1. V2ScN2Br (No. 187): GGA-PBE density of states within about 0.2 eV of the Fermi energy 0.761 states/eV per atom
2. CaCu5 (P6/mmm), +1.5% biaxial strain in the (0001) plane: GGA-PBEsol density of states within about 0.2 eV of the Fermi energy 0.422 states/eV per atom, average in-plane normal stress (+ tensile, − compressive) 1.807 GPa
3. AgAl (No. 65), lattice fixed to that of IrAg: GGA-PBEsol density of states within about 0.2 eV of the Fermi energy 0.305 states/eV per atom, average electron speed at the Fermi level 10.65 10⁵ m/s
4. NiTiSi4 (No. 38), under an applied pressure of 8 GPa: r2SCAN meta-GGA density of states within about 0.2 eV of the Fermi energy 0.508 states/eV per atom